According to DFT-LDA, Br substituting for S (site 2 of 2) in YAgS2 (P212121) (1 in 16) has a calculated widest gap near the Fermi level of 1.129 eV and a calculated gap between filled and empty levels of 0.000 eV.
According to HSE, Pt_Se^0 (site 7 of 9) in triclinic ordered PtSe1.8Te0.2 (P1, #1) (30-site supercell, all Δμ = 0 relative to the elemental phases) (remark: doubtful: it includes the strain energy of another functional's geometry) has a defect formation energy of 1.02 eV.